First-principles data

Calculations on an N atom (bonded to 2 C and Si, and to Zr of the surface) of intact adsorbed SiMe3(NMe2) on clean m-ZrO2(-111) (θ = 0.75 nm⁻²) with r2SCAN ΔSCF on r2SCAN+rVV10 geometries (remark: not checked against measurements) yield a N 1s core-level shift relative to N bonded to 2 C and one Si in gas-phase SiMe3(NMe2) of 0.48 eV, an initial-state contribution to ΔEB(N 1s), referenced to the N site with one Si and 2 C neighbors in (CH3)3SiN(CH3)2(g) of 1.87 eV and a screening part of the nitrogen 1s core-level shift measured from N with 2 C and one Si as bonded neighbours in SiMe3(NMe2) vapour of -1.39 eV.
With HSE06 ΔSCF, we obtain for an N atom (bonded to 1 H at 1.01 Å and 3 Ga at 1.95 Å; bonded to the added H; 3.7 Å into the Al0.25Ga0.75N from the interface at the Ga face (0001) of GaN) at interstitial H (charge +1; 2.7 Å into the Al0.25Ga0.75N from the interface at the Ga face (0001) of GaN) in a stack of epitaxial Al0.25Ga0.75N on GaN(0001) with no misfit strain relaxation (remark: atoms' shifts narrowly missed their lab check; one small model of the interface; the alloy is an ordered stand-in; includes this model's interface dipole) a ΔEB(N 1s) with respect to the mean EB inside the GaN without the defect of 1.18 eV.
Calculations on interstitial H next to interstitial N in wurtzite AlN [P63mc] (charge 0, atom: N with 1 H at 1.03 Å, 1 N at 1.46 Å and 2 Al at 1.81 to 1.87 Å, part of the defect) with PBEsol ΔSCF on r2SCAN geometries (remark: such values missed their lab check) yield a N 1s core-level binding energy shift from the defect-free crystal of 1.60 eV.
Calculations on an N atom (bonded to 2 C and Si, and to Rh of the surface; one of 2 alike) of intact adsorbed SiMe2(NMe2)2 on bare Rh(111) (coverage 1.01 per nm²) with PBEsol ΔSCF on r2SCAN+rVV10 geometries (remark: not checked against measurements) yield a N 1s core-electron binding energy shift (ΔCEBE) from N attached to 2 C and one Si in an isolated SiMe2(NMe2)2 molecule after adding the work function of the surface without adsorbate of 1.17 eV.